Simulation summary

Within r²SCAN+rVV10, wurtzite GaN co-doped with Zn (16.7% of cation sites) and Hf (16.7% of cation sites) ((0001) film at -2% biaxial strain, one quasi-random Ga32Zn8Hf8N48 cell, single domain) (remark: not checked against measurements) is found to have a C11 of 318 GPa, a C12 of 157 GPa, a C13 of 125 GPa, a C33 of 324 GPa and a C44 of 70 GPa.
polar Pca2₁ HfO2 containing Y on 12.5% of cation sites together with compensating O-site vacancies on 3.12% of O sites (stress-free, one quasi-random Hf28Y4O62 cell, single domain, axis 1 the long one and 3 along the polarization as counted from fluorite) was studied in GGA-PBEsol (remark: not checked against measurements), where its C11 equals 328 GPa, its C22 equals 371 GPa, its C33 equals 375 GPa, its C23 equals 130 GPa, its C13 equals 112 GPa and its C12 equals 143 GPa.
Within GGA-PBEsol, polar Pca2₁ ZrO2 containing Tm on 18.8% of cation sites together with compensating O-site vacancies on 4.69% of O sites (stress-free, one quasi-random Zr26Tm6O61 cell, single domain, axis 1 the long one and 3 along the polarization as counted from fluorite) (remark: not checked against measurements; the polar phase is strongly distorted) is found to have a C11 of 303 GPa, a C22 of 377 GPa, a C33 of 353 GPa, a C23 of 128 GPa, a C13 of 86 GPa and a C12 of 128 GPa.
wurtzite-type GaN doped with zinc on 2.08% of the cation sites and oxygen on 2.08% of the anion sites (stress-free, one quasi-random Ga47ZnN47O cell, single domain) was studied in GGA-PBEsol (remark: not checked against measurements), where its C11 equals 339 GPa, its C12 equals 127 GPa, its C13 equals 93 GPa, its C33 equals 377 GPa and its C44 equals 90 GPa.